{"formula": "GeSb2Te4 (GST-124)", "case": "2D form", "xc": "r2SCAN", "remark": "doubtful", "CBM depth below vacuum [eV]": 4.82}
{"formula": "Bi2Te3 (dibismuth tritelluride)", "case": "2D form", "xc": "HSE06", "CBM depth below vacuum [eV]": 4.07}